Simulation summary

YFe₆Ge₆ in P6/mmm, #191
functional: r²SCAN
d ln M/d ln V: 0.86
bulk modulus (K): 127 GPa